Computed values

0.7 µm of AlAs, doped to 1e15 cm⁻³; PBE bands matched to HSE06, with golden-rule ionisation and PBE phonon scattering in an energy-diffusion equation; E-field for a hole avalanche coefficient β_p of 10⁴ cm⁻¹ 0.537 MV/cm
0.64 µm of Ga4As3P, doped to 1e15 cm⁻³; PBE bands matched to HSE06, with golden-rule ionisation and PBE phonon scattering in an energy-diffusion equation; E-field for a hole avalanche coefficient β_p of 10⁴ cm⁻¹ 0.363 MV/cm
0.95 µm thick GaInP2 layer with a doping concentration of 3 × 10¹⁶ cm⁻³; PBE bands matched to HSE06, with golden-rule ionisation and PBE phonon scattering in an energy-diffusion equation; E-field for a hole avalanche coefficient β_p of 10⁴ cm⁻¹ 0.511 MV/cm